DFT results

Calculations on perovskite SrTiO3:Pb (1 Pb_Sr per 8 f.u.) (stress-free, space group R3, pseudocubic axes a ≤ b ≤ c) with LDA (remark: the same calculation in PBEsol on the r2SCAN+rVV10 structure missed its lab check) yield an electronic dielectric constant along a of 6.44, an ion-clamped dielectric constant along b of 6.44 and a c-axis electronic dielectric constant of 6.44.
With PBEsol on r2SCAN+rVV10 geometries, we obtain for the 8-formula-unit perovskite SrZrO3 cell containing 1 Mg and 2 Nb in place of Zr atoms (minimum-energy configuration among those sampled, fully optimized, P-1 symmetry, a ≤ b ≤ c in pseudocubic notation) (remark: this method missed its lab check) an electronic dielectric constant along a of 4.75, an ion-clamped dielectric constant along b of 4.72 and a c-axis electronic dielectric constant of 4.74.
With LDA, we obtain for a (100) superlattice of anatase TiO2 and SiO2 (2 and 1 cation planes in turn, stress-free, space group P1, the ideal anatase cell's axes) (remark: the same calculation in PBEsol on the r2SCAN+rVV10 structure missed its lab check) an electronic dielectric constant along a of 5.44, an ion-clamped dielectric constant along b of 5.54 and a c-axis electronic dielectric constant of 5.12.
Calculations on a NaCl-type MgO–ZnO superlattice with (111) orientation (period of 2 + 2 cation planes, relaxed to zero stress, R-3m, pseudocubic frame with a ≤ b ≤ c) with PBEsol (remark: the same calculation in PBEsol on the r2SCAN+rVV10 structure missed its lab check) yield an electronic dielectric constant along a of 4.11, an ion-clamped dielectric constant along b of 4.11 and a c-axis electronic dielectric constant of 4.11.
Calculations on Sr-substituted rocksalt CaO (2 Sr_Ca per 16-f.u. cell) (one quasi-random cell, stress-free, space group Fmmm, pseudocubic axes a ≤ b ≤ c) with LDA (remark: the same calculation in PBEsol on the r2SCAN+rVV10 structure missed its lab check) yield an electronic dielectric constant along a of 3.89, an ion-clamped dielectric constant along b of 3.89 and a c-axis electronic dielectric constant of 3.89.
With PBEsol, we obtain for Ruddlesden-Popper Sr5Ti4O13 with 1 Hf for Ti in 2 formula units (stress-free, space group P1, the ideal Ruddlesden-Popper cell's axes a ≤ b) (remark: the same calculation in PBEsol on the r2SCAN+rVV10 structure missed its lab check) an electronic dielectric constant along a of 5.61, an ion-clamped dielectric constant along b of 5.61 and a c-axis electronic dielectric constant of 5.47.